{"compound": "clean (11̄02) face of α-phase Al₂O₃", "system": "etch step PF3(g) → F (on 1 Al) + PF2 (on 2 Al and 1 O) (PF3 breaking its P-F bond), 1.22 nm² cell", "method": "r2SCAN+rVV10", "remark": "not checked against measurements; the path starts from an adduct; the saddle covers only a later part of the step", "energy barrier measured from the path's initial state [eV]": 0.01, "transition-state energy relative to the separated reactants [eV]": -1.96}